At the transition-state theory on HSE06-D3(BJ)//r2SCAN+rVV10 with a ωB97M-V cluster correction level, the etch step (*Ge)SiH2Cl + HF(g) → *GeH + SiH2ClF(g) (HF breaking the last Si-Ge back bond) on (111)-oriented germanium in which every top surface atom carries one H atom (1.25 nm² cell) (remark: r2SCAN+rVV10 missed its lab check on barriers) shows a base-10 logarithm of the reaction rate in s⁻¹ per unoccupied site, starting from the gaseous reactant at 1 Torr and 25 °C of -21.2, a base-10 logarithm of the reaction rate in s⁻¹ per unoccupied site, starting from the gaseous reactant at 1 Torr and 250 °C of -11.0, a base-10 logarithm of the reaction rate in s⁻¹ per unoccupied site, starting from the gaseous reactant at 1 Torr and 600 °C of -5.4, a decadic logarithm of the barrier-crossing rate constant in s⁻¹ from the adsorbed state at 25 °C of -15.0 and a decadic logarithm of the barrier-crossing rate constant in s⁻¹ from the adsorbed state at 250 °C of -3.6.
At the transition-state theory on r2SCAN+rVV10 level, the reaction GeH3SiH3(g) → GeH2SiH3* + H* (dissociative adsorption) at neighbouring atoms of two dimers in one row (bare Si and bare Si) on clean Si(001)-2×1 (2.36 nm² cell) (remark: this method missed its lab check on barriers) shows a base-10 logarithm of the forward reaction rate (s⁻¹ per vacant site) for the gaseous reactant at 1 Torr and 400 °C of 4.1, a base-10 logarithm of the forward reaction rate (s⁻¹ per vacant site) for the gaseous reactant at 1 Torr and 600 °C of 3.3, a base-10 logarithm of the forward reaction rate (s⁻¹ per vacant site) for the gaseous reactant at 1 Torr and 800 °C of 2.9, a base-10 logarithm of the forward reaction rate (s⁻¹ per vacant site) for the gaseous reactant at 1 Torr and 1000 °C of 2.6, a decadic logarithm of the unimolecular rate constant (s⁻¹) for reaction of the adsorbed complex at 400 °C of 10.2 and a decadic logarithm of the unimolecular rate constant (s⁻¹) for reaction of the adsorbed complex at 600 °C of 10.5.
At the transition-state theory on r2SCAN+rVV10 level, the etch step (*O)2SiF2 + H(g) → (*O)SiHF2 + *O• (H• breaking the Si-O back bond, from the Si side; once the site has reacted with 1 HF) on amorphous SiO2 with 4.1 OH per nm² (at a site with one Si that starts bonded to F at 1.57, F at 1.58, O at 1.60 and O at 1.61 Å, whose 1.61 Å bond breaks, 1.45 nm² cell) (remark: this method missed its lab check on barriers; a lower path may exist; one patch of a glass that a learned potential made; one site of one small amorphous model; semilocal DFT tends to lower or remove radicals' barriers; the saddle may be that of another motion; the surface is metastable, as it has a lower form) shows a base-10 logarithm of the reaction rate in s⁻¹ per unoccupied site, starting from the gaseous reactant at 1 Torr and 25 °C of -33.7, a base-10 logarithm of the reaction rate in s⁻¹ per unoccupied site, starting from the gaseous reactant at 1 Torr and 250 °C of -17.1 and a base-10 logarithm of the reaction rate in s⁻¹ per unoccupied site, starting from the gaseous reactant at 1 Torr and 600 °C of -8.3.